Task: estimate the HSE06 result for the NaRhF6(001) surface (Fm-3m, no. 225) (12.5 Å thick layer) (remark: doubtful).
Answer: E$_{vac}$ − E$_{CBM}$ 8.10 eV

Task: estimate the HISS result for the (11-20) surface of Ge5Si4C (R3m) (3.8 Å film).
Answer: E$_{vac}$ − E$_{CBM}$ 4.56 eV

Q: What does r2SCAN+D3(BJ) give for a 2D sheet of Sb$_{3}$AsS$_{6}$ (#11) (layer count 2)?
A: The E$_{vac}$ − E$_{CBM}$ is 4.72 eV.

Q: What does vdW-DF-C09 give for the (100) surface plane of RbLiSe (rubidium lithium selenide) (#129) (t$_{film}$ = 11.4 Å)?
A: The E$_{vac}$ − E$_{CBM}$ is 1.63 eV.

Q: What does WC give for the (010) surface plane of PbSnS$_{2}$ (lead tin sulfide) (#12) (t$_{film}$ = 12.3 Å) (remark: doubtful: the cells may differ in a second way, such as a distortion that only some of them made, so their differences needn't come from the stated change)?
A: The E$_{vac}$ − E$_{CBM}$ is 3.41 eV.

Q: What does MS1 give for a sheet of MgI2 (R-3m) (2 layers)?
A: The E$_{vac}$ − E$_{CBM}$ is 2.42 eV.

Task: estimate the HISS result for a (010)-oriented YSeO$_{3}$F surface (#11) (t$_{film}$ = 14.0 Å).
Answer: E$_{vac}$ − E$_{CBM}$ 1.90 eV

Q: What does WC give for the (100) surface of In3Al2AsSb4 (I-4m2) (4.5 Å film)?
A: The E$_{vac}$ − E$_{CBM}$ is 3.95 eV.

Q: What does r2SCAN+SOC give for a (001)-oriented Ag$_{4}$TeO$_{5}$ surface (#87) (t$_{film}$ = 3.9 Å)?
A: The E$_{vac}$ − E$_{CBM}$ is 5.26 eV.

Q: What does GAM give for a sheet of Ge3S2I2 (C2/m) (2 layers)?
A: The E$_{vac}$ − E$_{CBM}$ is 3.72 eV.

Q: What does PBEsol give for a (10$\bar{1}$0)-oriented AlGeO$_{3}$ surface (#162) (t$_{film}$ = 12.6 Å)?
A: The E$_{vac}$ − E$_{CBM}$ is 3.62 eV.

Q: What does rVV10 give for a sheet of Bi2In3SbTe9 (Cm) (1 layer)?
A: The E$_{vac}$ − E$_{CBM}$ is 5.16 eV.

Q: What does GAM give for the (11-20) surface of TlMnAsI6 (P312) (3.7 Å film)?
A: The E$_{vac}$ − E$_{CBM}$ is 4.10 eV.

Task: estimate the HSE12 result for the (111) surface plane of Rb$_{2}$ReI$_{6}$ (rubidium rhenium iodide) (#225) (t$_{film}$ = 13.0 Å) (remark: not the ground state).
Answer: E$_{vac}$ − E$_{CBM}$ 3.75 eV

Q: What does LDA give for a 2D sheet of α-zirconium diiodide (1 ML)?
A: The E$_{vac}$ − E$_{CBM}$ is 3.93 eV.

Q: What does r²SCAN give for the (10$\bar{1}$0) surface plane of CsVMo$_{2}$O$_{8}$ (cesium vanadium molybdenum oxide) (#164) (t$_{film}$ = 4.9 Å)?
A: The E$_{vac}$ − E$_{CBM}$ is 4.67 eV.

Task: estimate the HSEsol result for the (001) surface plane of celestine (strontium sulfate) (t$_{film}$ = 3.4 Å).
Answer: E$_{vac}$ − E$_{CBM}$ 1.86 eV

Task: estimate the r²SCAN result for the (101) surface plane of Cu$_{2}$CoBr$_{4}$ (copper cobalt bromide) (#121) (t$_{film}$ = 9.9 Å).
Answer: E$_{vac}$ − E$_{CBM}$ 4.57 eV

Task: estimate the r²SCAN result for a Se atom occupying an O lattice site (site 1 of 3) in a sheet of arsenic dioxide (site fraction 1/16) (remark: doubtful).
Answer: E$_{vac}$ − E$_{CBM}$ 4.15 eV

Q: What does PBEsol+D3 give for the (11$\bar{2}$0) surface plane of SrCa$_{2}$N$_{2}$ (strontium calcium nitride) (#164) (t$_{film}$ = 11.8 Å)?
A: The E$_{vac}$ − E$_{CBM}$ is 1.03 eV.

Q: What does N12-SX give for a (010)-oriented Al$_{2}$Si$_{2}$O$_{7}$ surface (#14) (t$_{film}$ = 4.7 Å)?
A: The E$_{vac}$ − E$_{CBM}$ is 2.51 eV.

Q: What does MVS give for the (100) surface plane of Cs$_{2}$MgCl$_{4}$ (cesium magnesium chloride) (#139) (t$_{film}$ = 5.1 Å)?
A: The E$_{vac}$ − E$_{CBM}$ is 0.47 eV.

Task: estimate the vdW-DF result for a sheet of SnGeO3 (R-3) (1 layer).
Answer: E$_{vac}$ − E$_{CBM}$ 1.68 eV

Task: estimate the rVV10 result for a 2D sheet of CdMn$_{2}$Br$_{6}$ (cadmium manganese bromide) (#162) (layer count 2).
Answer: E$_{vac}$ − E$_{CBM}$ 4.56 eV